Task: estimate the PBEsol on HSE06 geometries result for interstitial H (charge +1; 1.5 Å into the amorphous Si3N4 from the interface; nearest its centre are H at 0.0 Å, N at 1.0 Å and Si at 2.3 Å) in a stack of Si<sub>3</sub>N<sub>4</sub>/Si(001) stack (remark: atoms' shifts narrowly missed their lab check; one small model of the interface).
Answer: defect-induced N 1s core-level binding energy shift (initial-state approximation, single atom at 2.8 Å from the defect centre, higher-valued of 2 groups there) 0.51 eV, initial-state ΔBE(N 1s) due to the defect (single atom, lower ΔBE of 2 site types 2.9 Å from defect center) 0.50 eV, defect-induced N 1s core-level binding energy shift (initial-state approximation, single atom at 2.9 Å from the defect centre, higher-valued of 2 groups there) 0.77 eV, initial-state contribution to the defect-induced N 1s binding-energy shift of an atom 3.1 Å from the defect's center 0.36 eV, initial-state contribution to the defect-induced Si 2p binding-energy shift of an atom 3.1 Å from the defect's center 0.35 eV and defect-induced ΔE<sub>B</sub>(Si 2p) (initial state, averaged over 2 atoms 3.3 Å from the defect center) 0.41 eV

Q: What does r²SCAN on r²SCAN+rVV10 geometries give for the reaction P-O + NH3 → P-NH2 + H-O of one molecule with one P-O bond in PSG with a 1:8 P:Si atomic ratio (modeled as Si<sub>32</sub>P<sub>4</sub>O<sub>74</sub>) (for cleavage of one typical 1.56 Å bond between the P under attack (bound to 4 O) and the departing O (bound to 1 P and 1 Si, bond angle 143°)) (remark: barely checked against measurements; the glass is a bond-switching model; other bonds change too; probably about 0.2 eV too low, to judge by coupled cluster on molecules; the highest of 2 saddles; the H passes by way of another atom; includes the molecule's move from another atom, where it may react more easily; a higher saddle may lie on the way)?
A: The transition-state energy above the molecule's lowest state beside the bond is 2.09 eV.

Task: estimate the rev-vdW-DF2 result for the band of the O-H stretch of hydrogen-bonded OH bonded to two Hf (one mode per cell) at the reacting site after the step OH* + EtSH → SEt* + H2O on hydroxylated (-111) face of monoclinic-phase HfO<sub>2</sub> with singly coordinated OH at 2.3 nm⁻² and bridging OH at 2.3 nm⁻² (cell covering 1.3 square nanometres) (remark: the product may have lower forms).
Answer: bond length averaged over the stretching bonds 1.005 Å

Q: What does ωB97M-V without VV10//ωB97X-D3(BJ) give for gaseous RuMeF2 (name: difluoro(methyl)ruthenium)?
A: The net dipole moment is 0.44 D.

Q: What does r²SCAN give for P21/c Hf<sub>0.5</sub>Zr<sub>0.5</sub>O<sub>2</sub> (Hf<sub>16</sub>Zr<sub>16</sub>O<sub>64</sub> SQS supercell, one configuration, matched to the polar phase's (101) plane at -1% biaxial strain, own lowest-energy orientation) (remark: not checked against measurements; the monoclinic phase is strongly distorted)?
A: The orientationally averaged static dielectric constant, clamped cell is 46.9, the static permittivity normal to the film (at fixed strain, with its long axis at about 45° to the film's normal, its twofold axis in the film's plane and the normal within its acute angle) is 31.6, the direction-averaged optical permittivity is 4.67, the lowest eigenvalue of the clamped static dielectric tensor is 17.0, the second-largest principal static permittivity at constant strain is 28.4 and the highest principal component of the static clamped-strain permittivity is 95.3.

Task: estimate the scalar-relativistic r²SCAN result for the isolated neutral Ar–Pb diatomic system (stationary Pb atom bombarded by Ar at the stated lab energy, classical treatment, repulsive wall only, lowest state found) (remark: not checked against measurements).
Answer: nuclear contribution to the stopping cross section at 119 eV 159 eV Å², nuclear contribution to the stopping cross section at 358 eV 286 eV Å², nuclear contribution to the stopping cross section at 1193 eV 507 eV Å² and nuclear contribution to the stopping cross section at 3578 eV 778 eV Å²

Q: What does r²SCAN give for β-Ga<sub>2</sub>O<sub>3</sub> (space group C2/m) doped with 1.6×10²¹ cm⁻³ Br (2.78% substitution on the O sublattice) (periodic array of neutral dopants, site beside 3 Ga (1 of them tetrahedral), at the undoped r2SCAN lattice, no spin-orbit coupling) (remark: not checked against measurements; forms that distort the whole host were lower)?
A: The change in energy with doping of the lowest level arising from valence band edge splitting is -0.266 eV, the spectral weight carried by the lowest component of the split valence band maximum is 16 %, the E<sub>v</sub>(doped) − E<sub>v</sub>(undoped) for the second-lowest sublevel of the split edge is -0.012 eV, the spectral weight of the second-lowest sublevel of the split valence band edge is 8 %, the shift on doping of the third-lowest level into which the valence band edge splits is 0.112 eV and the spectral weight of the third-lowest level into which the valence band edge splits is 67 %.

Q: What does r²SCAN give for the Σ73 (11 -3 4)[11-2] symmetric tilt grain boundary in bcc Mo (remark: not checked against measurements)?
A: The work of separation is 4.52 J/m^2.